Computed values

Compound & Method & Closest Ru separation at the energetically most favourable adsorption site [Å] & Vertical adatom height in the most favourable adsorption site, referenced to the clean surface's outermost atom [Å] & Bader charge q in the most favorable site [e] & Absolute value of the Hirshfeld-projected spin moment on the adatom, most stable site [μB] \\
\hline
one Ta atom adsorbed on the Ru(0001) slab with an applied equibiaxial tensile strain of 1.5% & r2SCAN+rVV10 & 2.39 & 1.75 & 0.87 & 0.00 \\